When cubic NbCrSrBaO₆ (space group F-43m) is calculated with rSCAN (remark: not the ground state; doubtful: the cell and its end members may not have kept one structure), the ΔE_mix vs. Fm-3m Ba₂CrNbO₆ and Fm-3m Sr₂CrNbO₆ is 6.422 meV per atom.